Calculated properties

* monoclinic AgGaSO5 (C2/c, monoclinic): DFT (r2SCAN) orientationally averaged effective hole mass (harmonic average) 3.534 m₀
* monoclinic Mg3Zn3S2TeSe3 (Cm, monoclinic): DFT (PBEsol) (remark: doubtful) orientationally averaged effective hole mass (harmonic average) 0.554 m₀